DFT results

According to r²SCAN, Rb₂Ga₂O(PO₄)₂ (P1̄, no. 2) has a 4p orbital population per Rb atom (occupied states) of 6.0, a barycentre of the filled part of the Rb 4p band referenced to the valence band edge E_v of -8.30 eV, a 4s orbital population per Ga atom (occupied states) of 0.5, a barycentre of the filled part of the Ga 4s band referenced to the valence band edge E_v of -6.71 eV, a 4p orbital population per Ga atom (occupied states) of 0.8 and a barycentre of the filled part of the Ga 4p band referenced to the valence band edge E_v of -4.19 eV.